When a (001) film of NiGe (about 9 Å thick, with Si for the outermost Ge) is calculated with r²SCAN, the work function is 4.40 eV.